We ran r²SCAN+D3(BJ) on GeSbSe3 (R-3) (+1% uniaxial strain along [1-100]) and found that its lattice constant a is 6.815 Å, its lattice constant c is 20.20 Å, its density is 5.326 g/cm³, its mean distance to the nearest neighbour is 2.479 Å, its shortest distance from Ge to its first shell of neighbours is 2.373 Å and its longest distance from Ge to its first shell of neighbours is 2.375 Å.
When Rb3NbSe3Te (R3m) is calculated with DFT-LDA, the formation energy is -1.00 eV/atom.
We ran r2SCAN meta-GGA on YAgS2 (C2) and found that its electron effective mass is 0.51 m_e.
We ran PET-OMat-S (machine-learned potential) on Ti₃Cu₄ (I4/mmm, tetragonal) and found that its lowest optical phonon at the zone centre (negative if imaginary) is 111.2 cm⁻¹.
When Ta₂AlC (R3̄m, rhombohedral) is calculated with PET-MAD-S 1.6 (machine-learned potential), the volume is 14.3 Å³/atom.
When Nb₄Ru₂Mo₃ (P3̄m1, trigonal) is calculated with GGA-PBEsol, the volume is 15.8 Å³/atom.
When Sr₂ZnAl₃ (Cm, monoclinic) is calculated with mBEEF, the density of states within about 0.2 eV of the Fermi level is 0.378 states/eV per atom.
We ran GGA-PBEsol on Pb₂In₂O₅ (P4/mmm, tetragonal) (same cell size and shape as Ba₂In₂O₅) (remark: without LO-TO splitting) and found that its highest zone-center phonon is 651 cm-1.
We ran PBEsol+DMFT on ZnNi₂Ga (Fm3̄m, cubic) and found that its largest lasting moment of a d shell in the paramagnet is 0.064 μB, its largest instantaneous moment of a d shell is 0.939 μB and its mass enhancement of the quasiparticles is 1.268.
We ran GGA-PBEsol on InAl₂NP₂ (Imm2, orthorhombic) (remark: without LO-TO splitting) and found that its highest zone-center phonon is 709 cm-1.
We ran MS2 on ZrTiGeSi₃ (C2, monoclinic) and found that its density of states within about 0.4 eV of the Fermi level is 0.349 states/eV per atom.
We ran BLYP on PdAuNiSn₂ (P3m1, trigonal) and found that its density of states within about 0.2 eV of the Fermi level is 0.408 states/eV per atom.